First-principles data

With r2SCAN+rVV10, we obtain for hexagonal CsMgPO4·6H2O a slope of Eg versus pressure of 144 meV/GPa, a calculated V(dE_g/dV) of -7.17 eV, a calculated hydrostatic deformation potential of the lowest direct gap (dE/d ln V) of -7.16 eV and a bulk modulus −V(∂P/∂V) of 49.7 GPa.
Calculations on the V-Ga compound V2Ga3 (space group P4/m, tetragonal) with DFT (r2SCAN) yield a net spin moment of 0.0 μB/atom.
With DFT (r2SCAN), we obtain for the Sc-Ru-Pd-Sn compound ScRuPdSn (space group F-43m, cubic) a bulk modulus −V(∂P/∂V) of 159 GPa.
Calculations on the Ir-Pd-Pt compound IrPd3Pt4 (space group I4/mmm, tetragonal) with DFT (r2SCAN) yield a ρλ product along the least favorable axis of 7.18 ×10⁻¹⁶ Ω m².